Simulation summary

DFT-r2SCAN run on lithia (111) (space group #225), film 10.5 angstroms in thickness finished: surface energy = 0.65 J/m2
optB88-vdW run on PbSnTe3 (space group R3m), (11-20) surface, 8.7 Å film (remark: doubtful: it includes the strain energy of another functional's geometry) finished: surface energy = 0.34 J/m2
DFT-r2SCAN run on YNaOS (11-20) (space group #156), film 8.5 angstroms in thickness (remark: doubtful: it includes the strain energy of another functional's geometry) finished: surface energy = 0.44 J/m2
SevenNet-l3i5 (machine-learned potential) run on molybdenum nickel boride (010) (space group #71), film 9.0 angstroms in thickness finished: surface energy = 3.07 J/m2
DFT-PBEsol run on B1 strontium telluride (110), film 4.7 angstroms in thickness finished: surface energy = 0.54 J/m2
DFT-PBEsol run on WAlAs (110) (space group #107), film 7.0 angstroms in thickness finished: surface energy = 1.98 J/m2
DFT-PBE run on VCrPt4 (100) (space group #12), film 12.6 angstroms in thickness (remark: not the ground state) finished: surface energy = 1.98 J/m2
DFT-PBE run on IrO2 (space group P42/mnm), (001) surface, 6.3 Å film (remark: doubtful: it includes the strain energy of another functional's geometry) finished: surface energy = 2.26 J/m2
DFT-PBE run on L12 Fe3Ni (111), film 4.0 angstroms in thickness (remark: doubtful: it includes the strain energy of another functional's geometry) finished: surface energy = 2.10 J/m2
DFT-PBEsol run on GeSiCSn (space group R3m), (11-20) surface, 11.2 Å film finished: surface energy = 1.15 J/m2
DFT-PBE run on TiTa2Si6 (001) (space group #21), film 19.7 angstroms in thickness (remark: doubtful: it includes the strain energy of another functional's geometry) finished: surface energy = 2.37 J/m2
rigid-ion Morse (force field) run on Sc2TiSiO7 (010) (space group #8), film 4.3 angstroms in thickness finished: surface energy = 1.59 J/m2
SevenNet-l3i5 (machine-learned potential) run on TaNbC2 (11-20) (space group #187), film 7.6 angstroms in thickness finished: surface energy = 2.30 J/m2
PW91 run on molybdenum (001) (space group #229), film 11.0 angstroms in thickness (remark: doubtful: it includes the strain energy of another functional's geometry) finished: surface energy = 3.24 J/m2 [experimental value: Mo (bcc, Im-3m): mean surface energy = 2.2 J/m²]
r²SCAN+rVV10 run on B2 CoGa (space group Pm-3m), (110) surface, 10.2 Å film (remark: doubtful: it includes the strain energy of another functional's geometry) finished: surface energy = 2.02 J/m2
SCC-DFTB (tight binding) run on 4H-elemental silver (0001), film 7.2 angstroms in thickness finished: surface energy = 1.08 J/m2 [experimental value: Ag (Fm-3m): mean surface energy = 1.14 J/m² (crystal-vapor)]